First-principles data

NaSn2S3 (space group Immm); r2SCAN+rVV10; bulk modulus B0 58 GPa
NbV2C2 (space group R-3m), interstitial Ne; r²SCAN; Eb of one added Ne atom -6.27 eV; effective volume of one added neon atom 13.5 Å^3; net spin moment change of the simulation cell after inserting one neon atom 0.00 μ_B
HfCoIn (space group Cmcm); r²SCAN; net magnetic moment μ 0.00 μB/atom
CdZn2Se3 (space group Cc), Vac_Cd^0; r2SCAN+rVV10; net moment change per monovacancy (ΔM_vac) 0.00 μ_B
Ni6ZnGa8 (space group R-3); r²SCAN; atomic volume 13.6 Å^3/atom
CoNiAs2 (space group P-3m1); r²SCAN; maximum atomic magnetic moment μ_max 0.42 μ_B; E(lowest non-FM order) − E(FM) -4.2 meV per magnetic atom
AcGaO3 (space group Pm-3m); r2SCAN+rVV10; calculated electronic band gap 4.00 eV
Ti4C3(010) slab (space group Cmmm); r²SCAN (remark: on the Ti2C side of (010), next to Ti); dissociation barrier of adsorbed NH3 (r2SCAN) 0.50 eV; transition-state (TS) energy for NH3 splitting at the r2SCAN level -0.341 eV; NH3 dissociated-state energy with the fragments next to each other (r2SCAN meta-GGA) -2.75 eV